* CaNaTeI (space group R3m, No. 160): PET-OMAD-S (machine-learned potential) (remark: without LO-TO splitting) highest zone-center phonon frequency 195 cm-1
* Mg4CsPAs2 (space group P4/mmm, No. 123), -2% isotropic strain within the (100) plane: r2SCAN (remark: without LO-TO splitting) highest zone-center phonon frequency 332 cm-1